Computed values

Formula  Symmetry  Functional  Result
Ir2Mn (310)  No. 63  DFT (r2SCAN)  vacuum work function 4.89 eV
AgZn3InS5  P1  DFT (r2SCAN)  elastic shear modulus 26 GPa; E 69 GPa
CdIn8Mg7S4Se16  No. 156  HSE06+D3  theoretical E_g^SOC 1.55 eV; D_calc 4.99 g/cm³; energy relative to competing phases 49 meV/atom
LiIn2S3Br  R-3m  r2SCAN+rVV10  volume per atom 22.7 Å³/atom